Computed values

Q: What does r²SCAN with spin–orbit coupling give for electron carriers in WLuO$_{4}$Cl (P$\bar{1}$, triclinic)?
A: The thermopower at 600 K for a doping level of 1e+18 cm⁻³ is -669 μV/K, the thermopower at 600 K for a doping level of 1e+19 cm⁻³ is -471 μV/K, the thermopower at 600 K for a doping level of 1e+20 cm⁻³ is -278 μV/K and the thermopower at 600 K for a doping level of 1e+21 cm⁻³ is -117 μV/K.

Q: What does HSE06 with spin–orbit coupling give for electron carriers in Ti$_{3}$TeO$_{8}$ (P1, triclinic)?
A: The thermopower at 600 K for a doping level of 1e+18 cm⁻³ is -788 μV/K, the thermopower at 600 K for a doping level of 1e+19 cm⁻³ is -590 μV/K, the thermopower at 600 K for a doping level of 1e+20 cm⁻³ is -391 μV/K and the thermopower at 600 K for a doping level of 1e+21 cm⁻³ is -195 μV/K.

Task: estimate the HSE06 with spin–orbit coupling result for mobile holes (h⁺) in chalcopyrite GaCuS$_{2}$.
Answer: thermopower at 600 K for a doping level of 1e+18 cm⁻³ 666 μV/K, thermopower at 600 K for a doping level of 1e+19 cm⁻³ 469 μV/K, thermopower at 600 K for a doping level of 1e+20 cm⁻³ 282 μV/K and thermopower at 600 K for a doping level of 1e+21 cm⁻³ 127 μV/K

Task: estimate the HSE06 with spin–orbit coupling result for holes in AgSbF6 (Ia-3) (remark: The holes are so heavy that they may hop rather than move in bands, which the calculation assumes).
Answer: thermopower at 600 K for a doping level of 1e+18 cm⁻³ 827 μV/K, thermopower at 600 K for a doping level of 1e+19 cm⁻³ 628 μV/K, thermopower at 600 K for a doping level of 1e+20 cm⁻³ 430 μV/K and thermopower at 600 K for a doping level of 1e+21 cm⁻³ 231 μV/K